Crystal & System & Method & Remark & Result \\
\hline
amorphous Ga-Zn oxide (Ga:Zn = 1:5) & O atom (bonded to 1 Ga and 3 Zn; 3.22 Å from the defect) at interstitial H (charge +1; as a hydroxyl; nearest metals Zn at 2.5 Å, Zn at 2.5 Å, Zn at 2.6 Å, Zn at 2.8 Å and Zn at 2.9 Å) & r2SCAN & such values missed their lab check; a learned potential made the glass; includes a lasting rearrangement of the glass & NQCC C_Q for ¹⁷O 1.87 MHz; EFG asymmetry parameter η 0.87 \\
amorphous oxide of In and Zn in the atomic ratio 2:1 & O atom (bonded to 3 In and 1 Zn at 2.06 to 2.18 Å), quenched sample no. 5, free of defects & r²SCAN with semicore states & such values missed their lab check; a learned potential made the glass & NQCC C_Q for ¹⁷O -2.81 MHz \\